Computed values

Within PBE, the point defect Sn_Si in WGeSi (Cmcm, no. 63) (substitution level 1/12) is found to have an energy of substitution of 1.7 eV.

The point defect Rb_Cs in tetragonal CsO2 (I4/mmm, no. 139) (substitution level 1/8) was studied in rSCAN (remark: doubtful: it includes the strain energy of another functional's geometry), where its energy of substitution equals 0.1 eV.